Calculated properties

HSE06 predicts that the Cr–In complex ($\mathrm{Cr_{i}}$–$\mathrm{In_{Si}}$) in silicon (overall spin moment 4 μB when the defect charge is +1, 5 μB when it is 0) (remark: from an extrapolated curve; such barriers missed their lab check, and real ones can be far lower) has a classical capture barrier from the configuration-coordinate curves (hole capture at charge 0) of 0.26 eV.
ωB97M-V/SMD//B3LYP-D4 gives Al-N bond breaking by F⁻(aq) in AlN modeled as an AlF$_{2}$(H$_{2}$O)-NHAl(OH)$_{2}$(H$_{2}$O) cluster (pathway with the entering group first bound to the metal, at 1 M etchant with 3 more explicit waters) (remark: this method missed its lab check; the metal has fewer neighbors than in many solids, so may react far more easily than its film; the metal may hold too few waters; ωB97M-V's barriers on metals are below measured ones; forms with a further bridge, which can be much lower, were left out) a gas-phase electronic part of the Gibbs energy barrier at 25 °C of 7.8 kJ/mol, a continuum solvation part of the Gibbs energy barrier at 25 °C of 53.0 kJ/mol, a zero-point part of the Gibbs energy barrier at 25 °C of -7.9 kJ/mol, a thermal enthalpy part of the Gibbs energy barrier at 25 °C of 1.2 kJ/mol and an entropic (-TΔS) part of the Gibbs energy barrier at 25 °C of -4.4 kJ/mol.
r2SCAN predicts that Re solute atom at the Σ3 (111) symmetric tilt grain boundary about [1-10] in fcc Cu (on an Cu site in the boundary plane, one solute per 0.66 nm²) (remark: this method missed its lab check) has a segregation energy from a substitutional site in bulk Cu (negative if bound) of 0.06 eV.
r²SCAN+rVV10 gives the reaction Si-O + H2 → Si-H + H-O of one molecule with one Si-O bond in Si$_{4}$O$_{5}$N$_{2}$ glass (attack at the Si of one SiO3N1 unit, 1.62 Å bond taken as typical, leaving O shared by 2 Si with a bridging angle of 124°) (remark: this method missed its lab check on reaction energies; a learned potential made the glass; the attacked bond doesn't fully break) a free energy of reaction (each gas at 1 bar, 25 °C) of 2.58 eV, a free energy of reaction (each gas at 1 bar, 400 °C) of 3.07 eV and a free energy of reaction (each gas at 1 bar, 900 °C) of 3.72 eV.
r²SCAN+rVV10 predicts that the reaction Ni* + CO(g) → Ni(CO)* at the added Ni atom (originally bonded to 3 Ni) on Ni(111) with an adatom (1.30 nm² cell) (remark: not checked against measurements) has a reaction energy of the ligand's uptake of -1.98 eV.
r²SCAN+rVV10 predicts that layered hexagonal (held flat) AlN with Mg on 16.7% of the cation sites and Zr on 16.7% of the cation sites (clamped to the wurtzite phase's (0001) plane at +1% biaxial strain, one quasi-random Al32Mg8Zr8N48 cell) has a volume per cation site of 20.86 Å³, a c/a ratio of 1.371 and a mean in-plane stress (positive if tensile) of -19.0 GPa.
r2SCAN predicts that a Zn atom (bonded to 3 O; to 4 O without the defect; 2.36 Å from the defect) at interstitial H (charge -1; as H on metal; nearest metals Ga at 1.5 Å, Zn at 2.4 Å, Ga at 2.5 Å, Ga at 2.9 Å and Ga at 3.3 Å) in a-GaZnO (Ga:Zn = 2:1) (remark: not checked against measurements; a learned potential made the glass; usually not the lowest form at this charge; without the cell's charged background, about 0.2 eV higher per unit of positive charge; with the core hole its sign may differ) has an initial-state Zn 1s binding-energy shift (relative to its element's mean in the defect-free film) of 0.68 eV and an initial-state Zn 1s binding-energy shift (relative to the same atom without the defect) of 0.54 eV.
RPBE//rev-vdW-DF2 predicts that SiH$_{3}$Cl* → SiH$_{2}$Cl* + H* on Si-terminated IrSi(011) (b < a < c) with 7.6 Si nm⁻² preadsorbed (in-plane cell area 1.57 nm²) has a reverse activation barrier from the separately adsorbed products of 1.33 eV, an energy of the transition state relative to the gas-phase reactant of 0.53 eV and an energy of the transition state less that on the clean surface, both relative to the gas of 0.24 eV.
rev-vdW-DF2 gives diffusion of the interstitial N along the coincidence interface of tetragonal MoSi2(110) with two sheets of graphene (4:13 coincidence cell, 13.9° rotation, graphene strained 2.1% and 1.8%) (remark: the same calculation in r2SCAN missed its lab check; an idealized interface) a segregation energy from the same defect in bulk MoSi2 (negative if bound) of -3.82 eV.
RPBE on rescaled r²SCAN geometries gives a free-standing (001) nanofilm (thickness 5.38 nm) of zirconium trialuminide (I4/mmm, tetragonal) (D0₂₃-type film of 37 atomic planes, Al termination on both sides, surface cut 2.14 Å above the first Al/Zr plane beneath, T = 300 K, I ∥ [110]) (remark: not checked against measurements) a ballistic conductance per width of 29.9 G₀/nm, a ballistic conductance per cross-sectional area of 0.426 ×10¹⁵ S/m², a ratio to the bulk's ballistic conductance per area of 1.01 and a ratio to the bulk's conductivity (at the same constant relaxation time) of 0.942.
r²SCAN+rVV10 gives the reaction O-H* + O-Hf(NMe2)3* → (O)2Hf(NMe2)2* + HNMe2 (later ligand exchange; following O-H* + Hf(NMe2)4 → O-Hf(NMe2)3* + HNMe2; the grafted Hf is bonded to one O and one OH of the surface) on amorphous Ta$_{2}$O$_{5}$ with a surface OH concentration of 4.7 per nm² (A = 1.27 nm² per surface cell) (remark: this method missed its lab check on barriers; one patch of a glass that a learned potential made; the starting surface has a lower form) an activation barrier (from the start of the path) of 0.79 eV and a reverse barrier (from the adsorbed products) of 1.22 eV.
optB88-vdW//rev-vdW-DF2 predicts that the reaction MoH2Cp2* → MoHCp2* + H* on Mo(111) (remark: this method puts whole depositions too far uphill; an adsorbate's ring lies on the surface, and has nearly left its metal) has a reaction energy (each species adsorbed separately) of -0.10 eV.